Formula  Symmetry  Functional  Result
La3ZnN  Pnma  DFT-PBEsol  intrinsic resistivity at 300 K 176.0 uOhm cm
CaSb3O7  Pnma  DFT-r2SCAN  square root of the Fermi-surface average of v_F² 2.22 10⁵ m/s; Drude plasma frequency for E ∥ a 0.64 eV; plasma frequency ωp along b 2.06 eV; ωp (E ∥ c) 1.27 eV